With r2SCAN+rVV10, we obtain for the band of the symmetric Ru-O stretch of O bonded to three Ru and Ti (the lower in wavenumber of 2 such; one mode per cell) at the reacting site after the step TiCl4 → TiCl3* + Cl* on Ru(0001), with a quarter layer of O in hcp hollows (2×2) (1.0 nm² cell) (remark: not checked against measurements; the product may have lower forms) an infrared intensity (per cell, field normal to the surface) of 0.5 km/mol.

Calculations on Ru replacing Ge (Ru_Ge) in rutile germania (P4_2/mnm, #136) (net spin moment: 2 μB for charge 0, 1 μB for charge -1) with DD-r2SCAN (remark: such values missed their lab check) yield a vertical emission energy if radiative (electron capture at charge 0) of 0.76 eV, a vertical photoionization energy (electron release from charge -1) of 2.32 eV, a vertical emission energy if radiative (hole capture at charge -1) of 2.68 eV and a vertical photoionization energy (hole release from charge 0) of 4.24 eV.